| crystal | space group | case | experiment | method | remark | result |
|---|---|---|---|---|---|---|
| CuSc2Se4 | Fd-3m | - | - | Boltzmann equation in r²SCAN+rVV10 | - | share of the lattice thermal conductivity that is tunnelling between modes at 300 K by the Boltzmann equation in r2SCAN 3.00 %; mean width of the phonons, as a share of their frequency, at 300 K by the Boltzmann equation in r2SCAN 1.20 % |
| Cd4OF6 | P4_2/nmc | (201) surface | - | r²SCAN | - | ionization energy 6.45 eV |
| Al6C3N2 | R-3m | - | density 3.04 g/cm³ | r²SCAN | - | density 3.05 g/cm³; energy above competing phases 102 meV/atom; cohesive energy 5.55 eV/atom; states at Fermi level 0.06 per eV per atom |
| La3CuO6 | P2/m | - | - | AMSET without the carriers' screening of phonons (r²SCAN's bands fitted to HSE06's, with spin-orbit coupling) | - | mobility of electrons at 300 K by AMSET 9 cm²/(V s); peak power factor with electrons at 300 K by AMSET 2.7 μW/(cm K²); Seebeck coefficient with 10¹⁹ electrons per cm³ at 300 K by AMSET -370 μV/K; peak figure of merit with electrons at 300 K for an assumed lattice 0.08; mobility of electrons at 300 K by AMSET along the second-best axis 7 cm²/(V s); rate at which polar phonons scatter electrons in the pure crystal at 300 K 111.9 per ps |
| BaCuScS3 | Cmcm | - | - | r²SCAN+rVV10 | - | net magnetic moment 0.00 μB/atom |
| ScPd4Al3 | R-3m | - | - | Meep, on r²SCAN | - | wire-grid extinction ratio at 365 nm 20.0 dB; wire-grid transmittance at 365 nm 65 % |
| Ca3Ti5O12 | R-3c | - | - | r²SCAN+U, with PBEsol+U's ε∞ | - | static dielectric constant 12.9 |
| K2NdP5O15 | Cc | - | - | r²SCAN | - | volume 14.1 Å³/atom |
| Dy3Pd2Ga9 | Immm | - | - | r²SCAN, with independent particles | - | film's extinction coefficient k at 193 nm 2.37; film's refractive index n at 193 nm 1.24 |
| Cu2HgSnTe4 | I-42m | - | - | r²SCAN+rVV10 | - | bulk modulus 52 GPa |
| Ba3Ru2O7 | I4/mmm | - | - | r²SCAN | - | contrast of the reflectance between polarisations at 633 nm 1 points; mean ε2 of the transitions between bands from 800 to 2500 nm 5.5; mean absorption of a small sphere in water from 700 to 1350 nm 20.3 μm² per μm³; mean absorption of a small sphere in water from 400 to 700 nm 4.9 μm² per μm³ |
| V3Mn2Ru | P4/mmm | - | - | r²SCAN, with independent particles | - | film's extinction coefficient k at 365 nm 3.32; film's refractive index n at 365 nm 3.64 |
| Ni3Au4 | I4/mmm | - | - | r²SCAN | the magnetic order is undecided | net magnetic moment 0.17 μB/atom |
| alpha-BiTaO4 | - | - | - | Meep, on r²SCAN with the gap of HSE06 | - | efficiency of a flat lens's zone at 365 nm 83.1 % |
| LiBiF4 | I4_1/a | - | - | PBE0, of the electrons alone, at long wavelengths | - | birefringence 0.076; refractive index 1.633 |
| Rb2PO3 | C2/m | - | - | HSE | - | calculated least direct gap 5.85 eV |
| Zr8C2N3 | C2/m | (20-1) surface | - | r²SCAN | - | surface energy 2.15 J/m2 |
| Bi24Ta2O41 | P222 | - | - | r²SCAN | - | net magnetic moment 0.00 μB/atom |
| Y4ScMg3 | P4/mmm | - | - | r²SCAN | - | formation energy -0.05 eV/atom |
| CdI2-type MgBr2 | P-3m1 | - | - | phonons at Γ and the response to a field (r²SCAN+rVV10) | - | static permittivity, as AMSET was given it 5.9; polar phonon's effective energy 38 meV |
| Sm(OH)2Cl | Pnma | - | Sm(OH)2Cl (P21/m): density 4.93 g/cm³ (single crystal, X-ray density, X-ray diffraction) | HSE06+D3 | - | density 5.09 g/cm³; energy above competing phases -41 meV/atom |
| CaRu2O6 | P-31m | - | - | r²SCAN+DMFT at 600 K with no U on the anions, paramagnetic, from the conductivity under 0.5 eV | as a metal, which may be false | plasma energy of the conductivity under 0.5 eV by DMFT 2.29 eV |
| Sc4TiN5 | I4/m | - | - | GGA-PBEsol | - | logarithmic mean energy of the phonons that couple 42.1 meV; product of λ and the phonons' mean square energy 737 meV² |
| YNiGe2 | Cmcm | - | - | r²SCAN | - | formation energy -0.75 eV/atom |